First-principles data

AlB₃Sb₃As (Cm, no. 8)
functional: DFT-r2SCAN
mean nearest-neighbour (NN) distance of arsenic for a coordination number of 4: 2.223 Å
mean nearest-neighbour (NN) distance of antimony for a coordination number of 4: 2.374 Å